[RPBE against the same mixture relaxed again] Hf3Hg2N2 [R-3m], compare: mixture: RPBE formation energy with respect to the mixture of competing phases = 100 meV/atom
[RPBE against the same mixture relaxed again] Hf15Ti47TaSi [Pm], compare: mixture: RPBE formation energy with respect to the mixture of competing phases = 46 meV/atom
[RPBE against the same mixture relaxed again] TbLuBr3 [C2/m], compare: mixture: RPBE formation energy with respect to the mixture of competing phases = 49 meV/atom
[RPBE against the same mixture relaxed again] W2MoAu2Si5 [Pmmn], compare: mixture: RPBE formation energy with respect to the mixture of competing phases = 38 meV/atom